1. IM2 (aqueous Si–Ge cleavage by HF$_{2}$⁻, SiH(GeH$_{3}$)(OH)-GeH$_{3}$ cluster model of SiGe), 3 further explicit waters, etchant at 1 mol/L, associative path; at this point: with the bond broken and a new group on the center: ωB97M-V/SMD//B3LYP-D4 Wiberg bond index of the Si–Ge bond to the leaving group 0.10, IAO net charge q(Si) of the central atom 1.28 e, leaving-germanium IAO charge -0.35 e, Si–F Wiberg index for the newly created bond 0.57
2. second TS of hydrolytic Si–Ge bond scission by H2O in aqueous SiF$_{3}$-GeH$_{3}$ (a molecular model of SiGe), 3 further explicit waters, in pure water, associative path; at this point: Si-Ge breaks and 2 H transfers: ωB97M-V/SMD//B3LYP-D4 Wiberg bond index of the Si–Ge bond to the leaving group 0.18, IAO net charge q(Si) of the central atom 2.06 e, leaving-germanium IAO charge -0.34 e
3. first intermediate in the aqueous cleavage of the Si-Ge bond of Si(GeH3)(OH)2-GeH3 (a cluster model of SiGe) by water (helped by NH3), 3 further explicit waters, etchant at 1 mol/L, associative path; at this point: adduct: ωB97M-V/SMD//B3LYP-D4 Wiberg bond index of the Si–Ge bond to the leaving group 0.90, IAO net charge q(Si) of the central atom 1.15 e, leaving-germanium IAO charge 0.14 e
4. the transition state in the aqueous cleavage of the Si-Ge bond of SiH2(GeH3)-GeH3 (a cluster model of SiGe) by two HF, 3 further explicit waters, etchant at 1 mol/L, its parts already together, direct path with no adduct; at this point: Si-F forms, Si-Ge breaks and 5 H transfers: ωB97M-V/SMD//B3LYP-D4 Wiberg bond index of the Si–Ge bond to the leaving group 0.08, IAO net charge q(Si) of the central atom 0.89 e, leaving-germanium IAO charge -0.25 e, Si-F Wiberg bond order (forming bond) 0.56
5. intermediate in the aqueous oxidation of the Si-Ge bond of SiH(SiH3)2-GeH3 (a cluster model of SiGe) by HO2⁻, 3 further explicit waters, etchant at 1 mol/L, multistep oxidation; at this point: adduct: ωB97M-V/SMD//B3LYP-D4 Wiberg bond index of the Si–Ge bond to the leaving group 0.59, IAO net charge q(Si) of the central atom 0.44 e, leaving-germanium IAO charge -0.09 e, Si–O Wiberg index for the newly created bond 0.43
6. aqueous SiH2(OH)-Ge(SiH3)3, before any attack on the bond shown by the dash: ωB97M-V/SMD//B3LYP-D4 Wiberg bond index of the Si–Ge bond to the leaving group 0.93, IAO net charge q(Si) of the central atom 0.94 e, leaving-germanium IAO charge -0.36 e, highest occupied molecular orbital (HOMO) energy -9.314 eV, E(LUMO) (may correspond to a diffuse state) 0.685 eV
7. intermediate in the aqueous oxidation of the Si-Ge bond of SiH2(GeH3)-GeH3 (a cluster model of SiGe) by H2O2 with NH3, 3 further explicit waters, etchant at 1 mol/L, its parts already together, multistep oxidation; at this point: adduct: ωB97M-V/SMD//B3LYP-D4 Wiberg bond index of the Si–Ge bond to the leaving group 0.92, IAO net charge q(Si) of the central atom 0.57 e, leaving-germanium IAO charge 0.15 e, Si–O Wiberg index for the newly created bond 0.37
8. aqueous SiH-Ge at a corner of a ten-atom cage cut from silicon and capped with H, as on a (111) face, with Si elsewhere, before any attack on the bond shown by the dash: ωB97M-V/SMD//B3LYP-D4 Wiberg bond index of the Si–Ge bond to the leaving group 0.99, IAO net charge q(Si) of the central atom 0.07 e, leaving-germanium IAO charge 0.10 e, highest occupied molecular orbital (HOMO) energy -9.347 eV, E(LUMO) (may correspond to a diffuse state) 0.428 eV